First-principles data

* gaseous dicobalt octacarbonyl (Co2(CO)8), C atom (bonded to O and Co; one of 6 alike), isolated gas-phase molecule: r²SCAN+rVV10 C-O bond distance 1.14 Å, C-Co bond distance 1.79 Å
* alpha-Al2O3 (space group R-3c), C on O's site next to Mg on Al's site, charge 0, C1 symmetry: PBEsol at r²SCAN's lattice carbon–oxygen bond distance in the defect center 1.578 Å
* o-hafnia (space group Pca21), silicon substitutional on hafnium complexed with a carbon substitutional on oxygen, C1-symmetric defect at the 4-fold O site, q = +2: HSE06 at r²SCAN's lattice (remark: the structure may be metastable in r2SCAN) shortest C–O bond length at the defect (96-site supercell, single k-point) 1.451 Å, ⟨d(Si–O)⟩ (defect Si, 3 neighbors, 96-site cell, 1 k-point) 1.670 Å
* α-cristobalite SiO2(101) with 2.4 OSiMe3 and 2.4 OH per nm², C atom (in COS; bonded to O and S, and to C of the surface) of reacted COS (turned into C2H3OS (with CH3 from the slab, on Si)), coverage 0.61 per nm²: r²SCAN+rVV10 (remark: one of several forms of this termination; other products may be lower) C-O bond distance 1.33 Å, C-S bond distance 1.64 Å, C–C bond length to the surface 1.49 Å, Δz above the uppermost heavy atom of the adsorbate-free surface 0.1 Å
* bare Pt(111) surface, C atom (in C5MoO5; bonded to O and Mo, and to Pt of the surface; one of 3 alike) of reacted Mo(CO)6 (split into C5MoO5 (on Pt) and CO (on Pt)), adsorption density 0.94 nm⁻²: r²SCAN+rVV10 (remark: other products may be lower) C-O bond distance 1.16 Å, C-Mo bond distance 1.99 Å, length of the C-Pt bond to the substrate 2.35 Å, Δz above the uppermost heavy atom of the adsorbate-free surface 2.4 Å
* bare Co(0001) surface, C atom (in CO; bonded to O, and to 3 Co of the surface) of reacted COS (split into CO (on Co) and S (on Co)), adsorption density 1.19 nm⁻²: r²SCAN+rVV10 (remark: other products may be lower) C-O bond distance 1.18 Å, shortest C–Co_surf bond distance 1.96 Å, maximum C–Co bond distance to the substrate 2.01 Å, Δz above the uppermost heavy atom of the adsorbate-free surface 1.5 Å
* hydroxylated wurtzite ZnO(0001), with 5.6 bridging OH per nm², C atom (bonded to O and 2 C, and to O of the surface) of intact adsorbed acetylacetone (enol), coverage 0.92 per nm²: r²SCAN+rVV10 (remark: the slab has an unscreened polarization field; at best metastable, as a reacted form is lower; a bond of the surface opens) C-O bond distance 1.49 Å, shortest C-C bond distance 1.53 Å, longest C-C bond distance 1.54 Å, length of the C-O bond to the substrate 1.36 Å, Δz above the uppermost heavy atom of the adsorbate-free surface 1.2 Å
* bare Ru(0001) surface, C atom (bonded to O and 2 C; one of 3 alike) of intact adsorbed Ru(acac)3, adsorption density 0.63 nm⁻²: r²SCAN+rVV10 (remark: partly dissociated, with a bond stretched by over 18%) C-O bond distance 1.29 Å, shortest C-C bond distance 1.40 Å, longest C-C bond distance 1.49 Å, Δz above the uppermost heavy atom of the adsorbate-free surface 3.3 Å